Simulation summary

r2SCAN+U gives Sr3Fe2TiO9 (P4/mmm) a magnetic moment on the iron atom of 3.49 μB.

r2SCAN+rVV10 gives Fr2TaI6 (I4/mmm) a magnetic moment on the tantalum atom of 0.68 μB.

r2SCAN gives Ca2RhO4 (Pbam) a magnetic moment on the rhodium atom of 0.53 μB.

r2SCAN+rVV10 predicts that CuC32N8Cl16 (C2/m) has a magnetic moment on the copper atom of 0.64 μB.

r2SCAN predicts that Ni4PtIn (F-43m) has a magnetic moment on the nickel atom of 0.47 μB and a magnetic moment on the platinum atom of 0.06 μB.

r2SCAN+U+rVV10 predicts that CsSrTiI6 (P1) has a magnetic moment on the titanium atom of 0.97 μB.

r2SCAN predicts that Ba2Mg3Ga2 (C2/m) has a magnetic moment on the barium atom of 0.04 μB.

r2SCAN+U gives Tl3NpF7 (Cm) a magnetic moment on the neptunium atom of 2.58 μB.